{"formula": "Ir2TaZr (110)", "sg": "P4/mmm, No. 123", "case": "4.2 Å thick film", "xc": "GGA-PBEsol", "N(E) within ~0.2 eV of EF [states/eV per atom]": 1.049}
{"formula": "Ga2ZnY3 (110)", "sg": "P4/mmm, No. 123", "case": "9.9 Å thick film", "xc": "GGA-PBEsol", "N(E) within ~0.2 eV of EF [states/eV per atom]": 0.735}
{"formula": "Pd3Ag", "sg": "P63/mmc", "case": "(0001) surface, 6.9 Å film", "xc": "vdW-DF-cx", "N(E) within ~0.2 eV of EF [states/eV per atom]": 1.450}
{"formula": "Co2Sc3Si4 (010)", "sg": "C2/m, No. 12", "case": "5.8 Å thick film", "xc": "DFT-LDA", "N(E) within ~0.2 eV of EF [states/eV per atom]": 0.880}
{"formula": "AlNiRuNb (110)", "sg": "F-43m, No. 216", "case": "10.7 Å thick film", "xc": "HSE", "N(E) within ~0.2 eV of EF [states/eV per atom]": 0.580}
{"formula": "Hf3Si2", "case": "film with its surfaces parallel to the (101) planes, film thickness ~8 Å", "xc": "HSE", "N(E) within ~0.2 eV of EF [states/eV per atom]": 0.538}
{"formula": "BiZr8 (001)", "sg": "I4/mmm, No. 139", "case": "6.3 Å thick film", "xc": "r²SCAN", "N(E) within ~0.2 eV of EF [states/eV per atom]": 1.193}
{"formula": "Hf2Se", "sg": "P63/mmc", "case": "(0001) surface, 12.2 Å film", "xc": "optB86b-vdW", "N(E) within ~0.2 eV of EF [states/eV per atom]": 1.297}
{"formula": "Pd2RuHf3", "sg": "P4/mmm, No. 123", "xc": "r²SCAN", "N(E) within ~0.2 eV of EF [states/eV per atom]": 0.626}
{"formula": "Al3NiCoIr", "sg": "Amm2, No. 38", "xc": "v2-sregTM", "N(E) within ~0.2 eV of EF [states/eV per atom]": 0.302, "spin polarisation in the vicinity of the Fermi level [%]": 35.31, "highest spin magnetic moment among all atomic sites [Bohr magnetons]": 0.891}
{"formula": "AuLaSi (11-20)", "sg": "P-6m2, No. 187", "case": "4.3 Å thick film", "xc": "GGA-PBEsol", "N(E) within ~0.2 eV of EF [states/eV per atom]": 0.974}
{"formula": "Ti2HfC2 (11-20)", "sg": "R-3m, No. 166", "case": "9.4 Å thick film", "xc": "GGA-PBEsol", "N(E) within ~0.2 eV of EF [states/eV per atom]": 0.737}
{"formula": "GaNiV4 (010)", "sg": "Cmmm, No. 65", "case": "12.4 Å thick film", "xc": "GGA-PBEsol", "N(E) within ~0.2 eV of EF [states/eV per atom]": 1.159}
{"formula": "Ga2CuPd3 (110)", "sg": "P4/mmm, No. 123", "case": "4.4 Å thick film", "xc": "r2SCAN+SOC", "N(E) within ~0.2 eV of EF [states/eV per atom]": 0.417}
{"formula": "TiPt5", "sg": "Cmmm", "case": "(100) surface, 3.9 Å film", "xc": "AM05", "N(E) within ~0.2 eV of EF [states/eV per atom]": 0.655}
{"formula": "MoV9", "sg": "C2/m, No. 12", "xc": "r2SCAN-L", "N(E) within ~0.2 eV of EF [states/eV per atom]": 1.594}